SOGGA11 gives Zr2PS2 [R-3m] a density of states N(E) averaged over approximately E_F ± 0.4 eV of 0.341 states/eV per atom.
PBEsol+SOC gives a (100)-oriented Fe3Ir8 surface [C2/m] (8.1 Å film) a work function Φ of 5.14 eV.